First-principles data

r2SCAN+rVV10 run on W(110) with a (2×1) overlayer of 0.5 ML O in threefold hollow sites, reaction Ru(tmm)(CO)3 → Ru(CO)3* + tmm* (Ru(tmm)(CO)3 = tricarbonyl(trimethylenemethane)ruthenium), 1.13 nm² cell (remark: this method missed its lab check on barriers; a bond of the adsorbed molecule is much longer than in the gas; a lower, reacted state exists; a structure isn't fully relaxed; the saddle covers only part of the step; the saddle may be that of another motion) finished: surface reaction barrier starting from the adsorbed state = 1.17 eV
optB88-vdW//r2SCAN+rVV10 run on uncovered cubic TaN(100) in a distorted form, reaction Hf(NMe2)4 → C8H23HfN4* + H* (by C-H scission, on the surface's metal atoms; Hf(NMe2)4 = tetrakis(dimethylamido)hafnium) at a full inhibitor layer of (dimethylamino)trimethylsilane (bound by SiMe3(NMe2) → SiC5H14N* + ½ H2; 1.9 per nm²), less one molecule per cell,, 1.54 nm² cell (remark: not checked against measurements; its electronic state is in doubt; the ideal slab's distortion is peculiar to this cell) finished: ΔE‡ relative to the separated reactants = -0.24 eV, surface reaction barrier starting from the adsorbed state = 1.24 eV, TS energy on the inhibited surface relative to that on the uninhibited surface, each at its best site = 2.72 eV
r2SCAN+rVV10 run on β-Si3N4(0001) with 6.0 OH and 6.0 NH per nm², carrying the product of O-H* + Ru(EtCp)(dmpd) → O-Ru(EtCp)* + Hdmpd, reaction Ru(EtCp)* + H2 → RuH(EtCp)* + H* (with that H on an atom that held the fragment), 1.50 nm² cell (remark: not checked against measurements; the reference surface relaxed to a lower form; the slab has a lower form) finished: ΔE‡ relative to the separated reactants = 0.69 eV, reaction energy to the adsorbed products, relative to the separated reactants = 0.02 eV
transition-state theory on r2SCAN+rVV10 run on Ru(0001) surface covered by a quarter monolayer of oxygen on hcp sites in a (2×2) pattern, reaction MoCl5 → MoCl4* + Cl* at a full inhibitor layer of (dimethylamino)trimethylsilane (bound by SiMe3(NMe2) → SiC3H9* + C2H6N*; 1.1 per nm²), less one molecule per cell,, 1.76 nm² cell, gas at 10 Pa (remark: not checked against measurements; an unconfirmed saddle; other bonds change too; with estimated vibrations) finished: Arrhenius activation energy E_a with the adsorbed state as initial state, T = 400 °C = 0.49 eV, log10 of the frequency factor for reaction of the adsorbed molecule in s⁻¹ at 400 °C = 13.2, lg(k/s⁻¹) for the reaction starting from the adsorbed state, 400 °C = 9.6, log10 of the back-reaction rate constant in s⁻¹ at 400 °C = 6.4, log10 of the site-normalised forward rate (s⁻¹) at 400 °C, reverse step neglected = 4.1
transition-state theory on HSE06-D3(BJ)//r2SCAN+rVV10 run on amorphous SiO2 with 4.1 OH/nm², bis(ethylcyclopentadienyl)ruthenium adsorbed on a full inhibitor layer of phenylphosphonic acid (bound by PhPO3H2 + OH* → PC6H6O3* + H2O; 3.4 per nm²), 1.45 nm² cell, gas at 10 Pa (remark: not checked against measurements; one patch of a glass that a learned potential made; the slab has a lower form; with estimated vibrations) finished: log10 of the fractional coverage of physisorbed or chemisorbed intact molecules in equilibrium with the gas at 250 °C, not counting reactions = -7.9
r2SCAN+rVV10 run on clean TiN(100) surface, reaction [C11H19O2]* + Ru(tmm)(CO)3 → [C11H19O2]Ru(tmm)(CO)2* + CO (Ru(tmm)(CO)3 = tricarbonyl(trimethylenemethane)ruthenium) at a full inhibitor layer of 2,2,6,6-tetramethyl-3,5-heptanedione (enol) (bound by Hthd → C11H19O2* + ½ H2; 1.7 per nm²), less one molecule per cell,, 1.78 nm² cell (remark: not checked against measurements; a lower path may exist; a structure isn't fully relaxed; from a constrained structure, not a true saddle; its electronic state is in doubt) finished: ΔE‡ relative to the separated reactants = 2.43 eV, surface reaction barrier starting from the adsorbed state = 3.94 eV
optB88-vdW//r2SCAN+rVV10 run on amorphous Al2O3 with 7.2 OH/nm², bis(acetylacetonato)dioxomolybdenum adsorbed on a full inhibitor layer of aniline (bound by aniline + OH* → C6H6N* + H2O; 4.5 per nm²), less one molecule per cell,, 1.11 nm² cell (remark: not checked against measurements; crowded by its periodic images; one patch of a glass that a learned potential made; the slab has a lower form) finished: energy of molecular adsorption, with negative values meaning bound = -1.11 eV
rev-vdW-DF2//r2SCAN+rVV10 run on a-TiO2 (4.1 OH nm⁻²) bearing O-Ru(cymene)(chd·H)* from O-H* + Ru(cymene)(chd) → O-Ru(cymene)(chd·H)*, H2 adsorbed, 1.46 nm² cell (remark: not checked against measurements; one patch of a glass that a learned potential made) finished: energy of molecular adsorption, with negative values meaning bound = -0.08 eV
transition-state theory on optB88-vdW//r2SCAN+rVV10 run on bare C54-TiSi2(001) slab, reaction Ru(C6H6)(chd) → Ru(C6H6)* + chd* (Ru(C6H6)(chd) = (benzene)(1,3-cyclohexadiene)ruthenium), 1.57 nm² cell, gas at 10 Pa (remark: r2SCAN+rVV10 missed its lab check on sticking probabilities; from a constrained structure, not a true saddle; the adsorbed molecule has a nearly broken bond; the slab has a lower form; with estimated vibrations) finished: lg(k/s⁻¹) for the reaction starting from the adsorbed state, 250 °C = 7.4
rev-vdW-DF2//r2SCAN+rVV10 run on bare (0001) face of cobalt, reaction [C2H5O]* + MoCl5 → Cl* + [C2H5O]MoCl4* at a full inhibitor layer of ethanol (bound by EtOH → C2H5O* + ½ H2; 5.4 per nm²), 1.47 nm² cell (remark: not checked against measurements; its electronic state is in doubt; the top may be a constrained point on the way into the layer) finished: ΔE‡ relative to the separated reactants = -0.96 eV
HSE06-D3(BJ)//r2SCAN+rVV10 run on hydroxylated rutile-type SnO2(110) with 4.7 μ1-OH and 4.7 μ2-OH per nm², reaction O-[C3H9Si]* + Hf(NMe2)4 → O-Hf(NMe2)3* + [C3H9Si]NMe2 (Hf(NMe2)4 = tetrakis(dimethylamido)hafnium) at a full inhibitor layer of (dimethylamino)trimethylsilane (bound by SiMe3(NMe2) + H* → SiC3H9* + C2H7N; 2.3 per nm²), less one molecule per cell,, 1.29 nm² cell (remark: not checked against measurements; other bonds change too; sensitive to the slab's thickness) finished: reaction energy to the adsorbed products, relative to the separated reactants = -1.19 eV, ΔE_r for non-interacting reactants going to non-interacting products = -0.70 eV
r2SCAN+rVV10 run on bare Cu(100), reaction C4H9S* → C4H9* + S* at a full inhibitor layer of butanethiol (bound by BuSH → C4H9S* + ½ H2; 5.9 per nm²), 1.01 nm² cell (remark: this method missed its lab check on layers' densities and losses) finished: activation barrier = 0.79 eV